Simulation summary

Compound  Symmetry  Functional  Result
KReO4  I41/a  r2SCAN  maximum zone-center phonon frequency without the nonanalytic correction 998 cm-1; Raman shift of the strongest line from 120 to 400 cm⁻¹ 343 cm-1; Raman efficiency of the most intense line between 120 and 400 cm⁻¹ 65.2 10⁻⁹ per cm and steradian; area of the dominant Raman band in the 120–400 cm⁻¹ window normalised to the whole-spectrum area 14 %; total Raman dS/dΩ (non-LO modes, 120–400 cm⁻¹) 164.6 10⁻⁹ per cm and steradian
VTeI  I-4m2  r2SCAN  maximum zone-center phonon frequency without the nonanalytic correction 269 cm-1; fraction of the total IR intensity in the strongest line 36 %; IR intensity of the strongest mode 23 km/mol per formula unit; volume-normalized sum of all IR mode intensities 0.73 km/mol per Å³; frequency of the most intense IR-active mode 182 cm-1
nickelphosphide (Ni3P)  -  r2SCAN  maximum zone-center phonon frequency without the nonanalytic correction 423 cm-1; wavenumber of the softest optical phonon 99 cm-1; root-mean-square vibrational frequency 246.5 cm-1
wolframite-type ScTaO4  P2/c  r2SCAN  maximum zone-center phonon frequency without the nonanalytic correction 831 cm-1; Raman shift of the strongest line from 700 to 1400 cm⁻¹ 831 cm-1; Raman efficiency of the most intense line between 700 and 1400 cm⁻¹ 104.0 10⁻⁹ per cm and steradian; area of the dominant Raman band in the 700–1400 cm⁻¹ window normalised to the whole-spectrum area 10 %; total Raman dS/dΩ (non-LO modes, 700–1400 cm⁻¹) 104.0 10⁻⁹ per cm and steradian